First-principles data

AlF adlayer on Al-terminated Al3Ti(110), 1.4 nm² cell
functional: optB88-vdW//rev-vdW-DF2
remark: not checked against measurements
mean adsorption energy per adsorbate at 0.7 per nm² (negative values mean binding): -1.77 eV
mean adsorption energy per adsorbate at 2.1 per nm² (negative values mean binding): -1.82 eV
mean adsorption energy per adsorbate at 6.4 per nm² (negative values mean binding): -1.87 eV
mean adsorption energy per adsorbate at 8.6 per nm² (negative values mean binding): -1.86 eV

the reaction MoH(CO)3* → Mo(CO)3* + H* on Mo(110)
functional: rev-vdW-DF2
Mo-H bond length in the transition state (breaking bond): 3.03 angstrom
ν_imag of the transition state (magnitude, slab frozen): 694 cm-1
net Bader charge of the adsorbate at the transition state: -2.85 e
zero-point energy contribution to the forward activation barrier: -0.05 eV

gaseous TiF(NMe2), name: (dimethylamido)fluorotitanium
functional: binary-encounter-Bethe (BEB) theory on Hartree-Fock orbitals with an ωB97M-V threshold
remark: not checked against measurements; Hartree-Fock's electronic state may differ from DFT's
Maxwellian electron-impact ionization rate coefficient at Te = 2 eV: 6.6e-16 m³/s
Maxwellian electron-impact ionization rate coefficient at Te = 3 eV: 3.5e-15 m³/s
Maxwellian electron-impact ionization rate coefficient at Te = 5 eV: 1.8e-14 m³/s
Maxwellian electron-impact ionization rate coefficient at Te = 10 eV: 8.2e-14 m³/s

GaAs (space group F-43m) doped with Cd to 1.4×10²¹ cm⁻³ (6.25% substitution of Ga), periodic array of neutral dopants, at the undoped r2SCAN lattice, no spin-orbit coupling
functional: r2SCAN meta-GGA
remark: not checked against measurements
number of free holes per dopant atom: 1

NiAl(110) (clean surface), surface Ni atom (bonded to 6 Al and 4 Ni, and to S of the adsorbate; 0.1 Å above the adsorbate-free surface's top heavy atom) beside intact adsorbed H2S, coverage 1.08 per nm²
functional: r2SCAN+rVV10
smallest bond length d(Ni–Al): 2.51 angstrom
largest bond length d(Ni–Al): 2.54 angstrom
minimum Ni–Ni bond length: 2.90 angstrom
length of the longest nickel–nickel bond: 2.95 angstrom
bond length between surface Ni and adsorbate S: 2.26 angstrom

rhodium monosilicide (RhSi) (Pnma), free-standing 0.31 nm thick (010) film, 2 atomic layers, 300 K, current along [001]
functional: r2SCAN meta-GGA
remark: not checked against measurements; very sensitive to the Fermi level
ballistic conductance per unit width G/W: 1.89 G₀/nm
conductance per unit cross-section in the ballistic limit: 0.473 ×10¹⁵ S/m²
ballistic conductance per unit area relative to bulk: 1.98
conductivity relative to bulk at the same constant relaxation time: 1.92

HfB2 (P6/mmm), Ru on Hf's site
functional: RPBE on r2SCAN geometries
remark: not checked against measurements; may not be converged with the cell's size
defect formation energy of dissolved Ru, chemical potentials fixed by bulk Ru and bulk Hf: 4.26 eV

titanium(IV) carbide (TiC) (Fm-3m), dissolved Cu, rich limits set by the pure elements or spontaneous vacancies, ignoring other compounds
functional: optB86b-vdW on r2SCAN geometries
remark: the same calculation in r2SCAN missed its lab check; this route is in doubt
activation energy for Ti-vacancy-mediated diffusion at equilibrium under Ti-rich conditions, referenced to the most stable site: 10.20 eV
activation energy for Ti-vacancy-mediated diffusion at equilibrium under C-rich conditions, referenced to the most stable site: 7.61 eV

Cl-transfer step from adsorbed SiHCl2 to the Rh(111) surface, SiHCl2* → SiHCl* + Cl*
functional: r2SCAN+rVV10//rev-vdW-DF2
remark: not checked against measurements; the slab's lower magnetic state isn't used
reaction energy with each species adsorbed separately: -0.75 eV

(101) surface of α-cristobalite SiO2 with a single-silanol density of 4.9 nm⁻², etch step (*O)3SiCl + H2O(g) → (*O)2SiCl(OH) + *OH (H2O breaking the Si-O back bond), 1.63 nm² cell
functional: r2SCAN+rVV10
remark: charges from the smooth valence density
transition-state Bader charge q of the reacting silicon atom: 3.19 e
transition-state Bader charge q of the reacting hydrogen atom: 0.66 e

Pca2_1 HfO2 (111) slab in vacuum (5 cation layers), polar axis c, with 2 × (OH⁻ added on the positive face and H⁺ added on the negative face) per 45 Å² cell
functional: r2SCAN+rVV10
remark: not checked against measurements
polar displacement ratio u_mid/u_bulk (mid-film component along u_bulk): 197 %
magnitude of the in-plane cation–anion polar displacement at the film center: 0.463 angstrom
cation off-centering with respect to the anion sublattice in the middle of the film, toward the positive face: 0.326 angstrom

interstitial hydrogen in amorphous indium gallium oxide (In:Ga = 1:5), 180-atom sample no. 2, Fermi level at the conduction band minimum, against ½H2
functional: DD-PBE0
remark: a learned potential made the glass; not checked against measurements
lowest defect formation energy over all sites, charge state +1: 0.04 eV
formation energy at the most stable site in charge state -1 (hydride only at charge -1): -0.11 eV